At the WC level, trigonal In2GaAsSb2 in P3m1, trigonal ((0001) biaxial strain, ε = +0.75%) shows a calculated band gap E_g of 0.00 eV. At the r²SCAN level, monoclinic Rb2HgBr3Cl in Cm, monoclinic shows an enthalpy of formation of -1.52 eV/atom. According to r²SCAN, orthorhombic SrYAuS3 in Cmcm, orthorhombic (remark: without LO-TO splitting) has a highest phonon wavenumber at q = 0 (without LO–TO splitting) of 306 1/cm. According to vdW-DF2, cubic ordered Mg0.5Cd0.5Al2O4 in F-43m, cubic has a V/N of 11.0 A^3/atom. According to HSE, cubic Ca3AsBr3 in Pm-3m, cubic has a calculated direct gap E_g,dir of 2.548 eV. According to r²SCAN, orthorhombic ordered AlP0.25As0.5Sb0.25 in Pmm2, orthorhombic has a bulk modulus K of 73 GPa. According to GGA-PBEsol, monoclinic ordered CdSnAsP0.5Sb0.5 in C2, monoclinic has a VRH shear modulus G of 23.20 GPa, a Young's modulus E in the Hill approximation of 60.79 GPa, a maximum zone-centre phonon frequency ω_max of the modelled cell of 311.4 1/cm, a mixing enthalpy with respect to C2 Cd2Sn2As3Sb and C2 Cd2Sn2P3Sb of -3.223 meV/atom, a ν (Hill average) of 0.310 and a longitudinal sound velocity v_l (polycrystalline) of 3.896 km s⁻¹. At the PET-MAD-S 1.6 (machine-learned potential) level, tetragonal Mg3CuZn2 in P4/mmm, tetragonal (remark: doubtful: it relaxed to a cell whose proportions differ from the given one's by over 8%) shows an elastic stiffness c44 of 61.91 GPa and a ν (Hill average) of 0.280. According to r²SCAN, tetragonal BeZnTe2 in P-4m2, tetragonal (uniaxially strained by +1.5% along [001], zero transverse strain) has a mean NN distance of 2.530 angstrom, a shortest Te–neighbor distance in the first coordination shell of 2.495 angstrom and a longest Te–X distance (X = first-shell neighbor) of 2.636 angstrom. According to r²SCAN, orthorhombic Sc3Ni6Zn2In in Immm, orthorhombic has a V/N of 14.0 A^3/atom. At the HSE level, orthorhombic InAlPBi in P222_1, orthorhombic (cell parameters taken from InAlPSb) shows a calculated direct gap E_g,dir of 0.345 eV. According to HISS, IrCuAl2 in Fm-3m has a bulk modulus K of 189 GPa.